Calculated properties

r2SCAN+rVV10 gives a surface O atom (bonded to Ir, and to C of the adsorbate; 0.9 Å above the adsorbate-free surface's top heavy atom) beside reacted hexafluorobutadiene (split into F (on Ir) and C4F5 (on Ir and O)) on p(2×2)-O/Ir(111) (0.25 ML, fcc hollow) (adsorbed at an areal density of 0.98/nm²) (remark: other products may be lower) a bonded O–Ir distance of 2.14 angstrom and a distance from surface O to the bonded C atom of the adsorbate of 1.22 angstrom.
RPBE//r2SCAN+rVV10 predicts that chlorine-modified NiSi(010) (initially bare, 14.2 adsorbed Cl/nm², Pnma indexing with b as the smallest lattice constant) (in-plane supercell area: 1.13 nm2) (remark: a rebuilt layer, which a real surface needn't reach; the starting surface has a lower form) has a surface work function of 4.51 eV and a work function shift with respect to the unmodified surface of -0.04 eV.